HSE06 predicts that TiAl3-type TaPd3 has a density of states within about 0.2 eV of the Fermi level of 0.269 states/eV per atom and a mean Fermi velocity of 6.895 10⁵ m/s.
WC predicts that CuTa2Sb3 (P-4m2, No. 115) has a density of states within about 0.2 eV of the Fermi level of 0.560 states/eV per atom.
HSE06 gives Ti4TaV3Mn2 (Amm2, No. 38) (+1% uniaxial strain along [100]) a density of states within about 0.2 eV of the Fermi level of 0.663 states/eV per atom, an energy relative to the unstrained cell of 0.948 meV/atom and a uniaxial stress, positive in tension of 1.913 GPa.
SOGGA gives Ta2NiIrPt2Zn2 (C222) (-1.6% biaxial strain in the (001) plane) a density of states within about 0.2 eV of the Fermi level of 0.586 states/eV per atom, an energy relative to the unstrained cell of 10.64 meV/atom and a mean in-plane stress, positive in tension of -7.394 GPa.